Computed values

Calculations on a Si dangling bond (backed by three O) with added F near the interface of SiO2 on Si(001) (model 3) (3.6 Å into the amorphous SiO2 from interface 2) with r2SCAN meta-GGA (remark: one site in one model; the site was built around H, so may be tight; a lower structure may be missing; not checked against measurements) yield a passivation reaction energy ΔEr (products minus reactants, F2 molecules as the atom reservoir, EF at mid-gap of Si) of -6.18 eV and an energy change on passivation by HF, giving off 1/2 H2, with the Fermi level at the centre of the silicon band gap (negative if energy is released) of -3.36 eV.

With HSE06 hybrid DFT, we obtain for an O vacancy with 2 F added, near the interface between amorphous SiO2 and the amorphous InGaZnO4 beneath it (model 2) (3.2 Å into the amorphous InGaZnO4 from interface 1) (remark: one site in one model; a nearby site is lower; a lower state of another sort isn't counted; a lower structure may be missing; includes a wider rearrangement of the stack; not checked against measurements) a reaction energy of passivation with F2 as the atomic reservoir, EF at midgap of amorphous InGaZnO4 (negative if exothermic) of -6.12 eV and a ΔE_rxn for passivation from 2 HF releasing H2 (exothermic negative), at mid-gap EF of amorphous InGaZnO4 of -0.31 eV.

With HISS, we obtain for V_O with added F near the a-Al2O3/a-InGaZn4O7 interface (0.1 Å into the amorphous Al2O3 from interface 1) (remark: one site in one model; a nearby site is lower; a lower state of another sort isn't counted; a lower structure may be missing; not checked against measurements) a reaction energy of passivation with F2 as the atomic reservoir, EF at midgap of amorphous InGaZn4O7 (negative if exothermic) of -4.09 eV and a ΔE of the reaction defect + HF → passivated defect + 1/2 H2 at EF = midgap of amorphous InGaZn4O7 (ΔE < 0 exothermic) of -1.05 eV.

With HISS, we obtain for V_O–2F complex near the interface of a-Al2O3 on a-InGaZnO4 (0.2 Å into the amorphous InGaZnO4 from interface 1) (remark: one site in one model; a lower structure may be missing; not checked against measurements) a reaction energy of passivation with F2 as the atomic reservoir, EF at midgap of amorphous InGaZnO4 (negative if exothermic) of -5.05 eV and a ΔE_rxn for passivation from 2 HF releasing H2 (exothermic negative), at mid-gap EF of amorphous InGaZnO4 of 1.03 eV.

With HSE06 hybrid DFT, we obtain for an O vacancy–F complex near the amorphous Al2O3/bixbyite In2O3(001) interface (2.4 Å into the bixbyite In2O3 from interface 1) (remark: one site in one model; not checked against measurements) a reaction energy ΔE for passivation with a reservoir of F2 molecules and the Fermi level in the middle of the bixbyite In2O3 band gap (exothermic if ΔE < 0) of -3.44 eV and a passivation reaction energy (negative if exothermic) from HF, releasing 1/2 H2 (Fermi level at mid-gap of bixbyite In2O3) of -0.54 eV.

With HISS, we obtain for V_O with added F near the a-HfO2/a-InGa3Zn2O8 interface (2.0 Å into the amorphous HfO2 from interface 1) (remark: one site in one model; includes a wider rearrangement of the stack; a lower structure may be missing; not checked against measurements) a reaction energy of passivation with F2 as the atomic reservoir, EF at midgap of amorphous InGa3Zn2O8 (negative if exothermic) of -2.03 eV and a ΔE of the reaction defect + HF → passivated defect + 1/2 H2 at EF = midgap of amorphous InGa3Zn2O8 (ΔE < 0 exothermic) of 1.02 eV.